Within r²SCAN, barium platinum indium antimonide (Ba2Pt4In3Sb) (space group P-4m2, no. 115) is found to have an unscreened free-electron (Drude) plasma energy of 3.80 eV, a minimum Drude plasma frequency over polarization directions of 2.09 eV, a lowest-energy plasmon of 10.65 eV, a localised surface plasmon Q factor (−ε1/ε2) for 633 nm light of 0.67, a solar energy absorption of an opaque layer of 38 % and a fraction of daylight transmitted by a 10-nm-thick film of 36 %.